| Formula | Symmetry | System | Functional | Remark | E_form [eV] |
|---|---|---|---|---|---|
| LiScPb2O6 | R3, No. 146 | neutral interstitial O, relative to the pure elements, supercell of 40 atoms | WC | doubtful: it includes the strain energy of another functional's geometry | 1.2 |
| La2Ir3CuAl4 | C222 | neutral Cu-on-La antisite, 30-atom cell, from the pure elements | PET-OMAD-S (machine-learned potential) | - | 3.2 |
| Ti4As3 | I-43d | neutral As-on-Ti antisite, 28-atom cell, As-rich | PET-OMat-S (machine-learned potential) | - | 0.9 |
| HfPtSe2Te2 | - | neutral Pt antisite on the Hf site in a sheet, relative to the pure elements, supercell of 36 atoms | HSE | doubtful: it includes the strain energy of another functional's geometry | 2.3 |
| In2Ga5Sb7 | P1, No. 1 | neutral Li at an interstitial site, relative to the pure elements, supercell of 28 atoms | HSE | doubtful: it includes the strain energy of another functional's geometry | 0.0 |
| SrIr4Zn8 | C2/m, No. 12 | neutral vacant Ir site, relative to the pure elements, supercell of 26 atoms | HSE | doubtful: it includes the strain energy of another functional's geometry | 1.6 |
| Nb2Ru3In | P4/mmm, No. 123 | neutral vacant In site, relative to the pure elements, supercell of 24 atoms | HSE | doubtful: it includes the strain energy of another functional's geometry | 1.3 |
| HfZrAu2Ge4 | P4mm, No. 99 | neutral vacant Hf site, relative to the pure elements, supercell of 32 atoms | HSE | doubtful: it includes the strain energy of another functional's geometry | 3.2 |
| Mg3Ga2Si3N8 | P-4 | neutral Mg-on-Ga antisite (site 2 of 2), 32-atom cell, from the pure elements | optPBE-vdW | doubtful: it includes the strain energy of another functional's geometry | 0.2 |
| LaAgSeTe | P2_1/c, No. 14 | neutral Te antisite on the Se site, relative to the pure elements, supercell of 32 atoms | r2SCAN+D4 | - | 0.9 |
| Hf2SnS4Se2 | P3m1, No. 156 | neutral vacant S site (site 3 of 4), relative to the pure elements, supercell of 36 atoms | HSE06+D3(BJ) | doubtful: it includes the strain energy of another functional's geometry | 2.2 |
| Sc6Sn2Ge | P31m, No. 157 | neutral vacant Sc site (11-fold site), relative to the pure elements, supercell of 27 atoms | BEEF-vdW | doubtful: it includes the strain energy of another functional's geometry | 2.0 |
| Ba2MnPt3Sn4 | P-4m2, No. 115 | neutral vacant Sn site (site 2 of 3), relative to the pure elements, supercell of 30 atoms | GGA-PBEsol | - | 2.2 |
| ZnBr2 | - | neutral vacant Br site in a sheet, 36-atom cell, Zn-rich growth conditions | r2SCAN+D3(BJ)-ATM | doubtful: it includes the strain energy of another functional's geometry | 2.9 |
| KTlAu2Te2 | P-3m1 | neutral Tl vacancy, 24-atom cell, from the pure elements | mBEEF | doubtful: it includes the strain energy of another functional's geometry | 0.6 |
| Hf3Ta2NbN6 | P3m1, No. 156 | neutral Nb antisite on the Hf site (site 2 of 3), relative to the pure elements, supercell of 48 atoms | HSE | doubtful: it includes the strain energy of another functional's geometry | 0.9 |
| body-centered tetragonal NbO2 | I4_1/a, No. 88 | neutral vacant O site (site 4 of 4), 48-atom cell, Nb-rich growth conditions | HSE | doubtful: it includes the strain energy of another functional's geometry | 2.1 |
| Sc2Cu3Al | P6_3/mmc, No. 194 | neutral vacant Al site, relative to the pure elements, supercell of 36 atoms | BEEF-vdW | doubtful: it includes the strain energy of another functional's geometry | 2.3 |
| VRh3 | P6_3/mmc, No. 194 | neutral Rh antisite on the vanadium site, 24-atom cell, V-rich growth conditions | HSE | doubtful: it includes the strain energy of another functional's geometry | 2.9 |
| Sc3Ir3Ge2Si | P31m, No. 157 | neutral vacant Ge site, relative to the pure elements, supercell of 27 atoms | GGA-PBEsol | - | 3.5 |
| Cs4Sb2O5 | Cm, No. 8 | neutral vacant Sb site (site 2 of 2), relative to the pure elements, supercell of 44 atoms | GGA-PBEsol | - | 7.3 |
| SrMg2In9 | P4/mmm, No. 123 | neutral C at an interstitial site, relative to the pure elements, supercell of 24 atoms | LAK | doubtful: it includes the strain energy of another functional's geometry | 2.3 |
| Zr2Ta2WC5 | C2/m, No. 12 | neutral vacant Zr site, relative to the pure elements, supercell of 30 atoms | r²SCAN | - | 5.4 |
| Mg5Zn2In | Fmmm, No. 69 | neutral O at an interstitial site, relative to the pure elements, supercell of 32 atoms | MACE-MPA-0 (machine-learned potential) | - | -4.4 |